First-principles data

Q: What does HSE06 give for interstitial-type O defect near the boundary of non-crystalline Al2O3 on non-crystalline InGaZnO4 (depth of 0.5 Å in amorphous InGaZnO4 from interface 1, 1 O neighbor(s) in charge state +2, 2 Ga and 1 Zn neighbor(s) in charge state -2) (remark: one site in one model)?
A: The integrated spin density in charge state +1 is 1 Bohr magnetons, the nearest-neighbor distance of the O atom, to O, charge state +1 is 1.291 Å, the IAO atomic charge of O for the defect in charge state +1 is -0.25 e and the highest Hirshfeld atomic spin density, on O, q = +1 is 0.52 Bohr magnetons.

Task: estimate the r2SCAN result for a single Mo interstitial in silicon-rich amorphous SiN:H with 13% H content (charge state +4, ground-state site in each structural model, averaged over models) (remark: the glass is a bond-switching model; charge or spin leaves the guest in some cells).
Answer: N↑ − N↓ 1 Bohr magnetons

Task: estimate the HSE06 result for a vacancy of Sb beside a vacancy of Sb in free-standing monolayer antimonene (buckled honeycomb) (remark: such sites, shapes and spins missed their lab check).
Answer: net spin magnetic moment (q = 0) 0.0 Bohr magnetons and net spin magnetic moment (q = -1) 1 Bohr magnetons

Task: estimate the HSE06 result for C on P's site in free-standing monolayer phosphorene (remark: such sites, shapes and spins missed their lab check).
Answer: net spin magnetic moment (q = -1) 0.0 Bohr magnetons, nearest-neighbour C–P distance in charge state -1 1.78 Å and QB(C) at q = -1 -2.05 e

Q: What does HSE06 give for an O dangling bond (backed by one Si) with Cl in place of the O near the interface of SiO2 on the polar faces of 4H-SiC (3.3 Å into the amorphous SiO2 from interface 1, the Si face, (0001), of 4H-SiC against SiO2) (remark: one site in one model)?
A: The integrated spin density in charge state 0 is 0.00 Bohr magnetons, the shortest bond length of the Cl atom, to Si, charge state 0 is 1.992 Å and the IAO atomic charge of Cl for the defect in charge state 0 is -0.27 e.

Task: estimate the HSE06 result for a Ga vacancy with added H near the interface of amorphous SiO2 on amorphous InGaZnO4 (model 2) (2.4 Å into the amorphous InGaZnO4 from interface 1) (remark: one site in one model; its depth differs with its charge).
Answer: integrated spin density in charge state -1 1 Bohr magnetons, shortest bond length of the H atom, to O, charge state -1 0.966 Å, IAO atomic charge of H for the defect in charge state -1 0.39 e and highest Hirshfeld atomic spin density, on O, q = -1 0.64 Bohr magnetons

Q: What does HSE06 give for C on O's site in free-standing monolayer BiOCl (remark: such sites, shapes and spins missed their lab check)?
A: The net spin magnetic moment (q = -2) is 0.0 Bohr magnetons, the nearest-neighbour C–Bi distance in charge state -2 is 2.21 Å and the QB(C) at q = -2 is -1.43 e.

Task: estimate the HSE06 result for a Si dangling bond (backed by two Si and one O) with added F near the interface of La-doped HfO2/SiO2 on Si(001) (0.4 Å above the lower Si(001)/SiO2 interface, in the Si, interface 4) (remark: one site in one model).
Answer: integrated spin density in charge state 0 0.00 Bohr magnetons, shortest bond length of the F atom, to Si, charge state 0 1.593 Å and IAO atomic charge of F for the defect in charge state 0 -0.54 e

Q: What does HSE06 give for Ti on Mo's site in free-standing monolayer 2H-MoTe2 (remark: the spin is unsure; such sites, shapes and spins missed their lab check)?
A: The net spin magnetic moment (q = +1) is 3 Bohr magnetons and the net spin magnetic moment (q = 0) is 2 Bohr magnetons.

Task: estimate the HSE06 result for a regular Si atom (as a self-trapping site) near the interface of monoclinic HfO2(001) on amorphous SiO2 (layer: amorphous SiO2, distance from interface 1: 0.6 Å, bonded atoms: 4 O) (remark: one site in one model; the carrier is trapped on other atoms nearby).
Answer: integrated spin density in charge state -1 1 Bohr magnetons and highest Hirshfeld atomic spin density, on Hf, q = -1 0.44 Bohr magnetons

Task: estimate the HSE06 result for V_O near the a-Al2O3/a-In3GaZn2O8 interface (layer: amorphous Al2O3, distance from interface 1: 3.3 Å, bonded atoms: 4 Al) (remark: one site in one model).
Answer: integrated spin density in charge state +2 0.00 Bohr magnetons and shortest Al-Al distance across the vacancy in charge state +2 3.11 Å

Task: estimate the HSE06 result for Ti_Mo–V_S complex in free-standing monolayer 2H-MoS2 (remark: such sites, shapes and spins missed their lab check).
Answer: net spin magnetic moment (q = -1) 1 Bohr magnetons, nearest-neighbour Ti–S distance in charge state -1 2.35 Å, QB(Ti) at q = -1 1.67 e, net spin magnetic moment (q = -2) 0.0 Bohr magnetons, nearest-neighbour Ti–S distance in charge state -2 2.37 Å and QB(Ti) at q = -2 1.65 e

Task: estimate the HSE06 result for a near-interface N dangling-bond defect (N bonded to two Si) with additional H in Si2N2O/Si(001) (depth in a-Si2N2O = 0.4 Å, relative to interface 1) (remark: one site in one model).
Answer: integrated spin density in charge state 0 0.00 Bohr magnetons

Q: What does HSE06 give for Ga replacing one Ge atom in isolated 1L puckered GeSe (remark: such sites, shapes and spins missed their lab check)?
A: The net spin magnetic moment (q = -1) is 0.0 Bohr magnetons, the nearest-neighbour Ga–Se distance in charge state -1 is 2.78 Å and the QB(Ga) at q = -1 is 0.53 e.

Task: estimate the HSE06 result for interstitial H near the interface of SiO2 on Si(111) (2.0 Å into the amorphous SiO2 from interface 2, bonded to 1 O at charge +1, bonded to 1 H at charge -1) (remark: one site in one model; the defect moves or rebonds away from this site).
Answer: integrated spin density in charge state -1 0.00 Bohr magnetons, nearest-neighbor distance of the H atom, to H, charge state -1 0.745 Å and IAO atomic charge of H for the defect in charge state -1 -0.02 e

Task: estimate the HSE06 result for interstitial-type H defect near the boundary of non-crystalline ZrO2 on non-crystalline Al2O3 (within amorphous ZrO2, 5.8 Å off interface 2, attached to 1 O in charge state q = +1, to 2 Zr in charge state q = -1) (remark: one site in one model).
Answer: integrated spin density in charge state -1 0.00 Bohr magnetons, shortest bond length of the H atom, to Zr, charge state -1 2.007 Å and IAO atomic charge of H for the defect in charge state -1 -0.26 e